Q: What does HSE06 give for CdSb2 (Pna21)?
A: The theoretical band gap is 1.18 eV.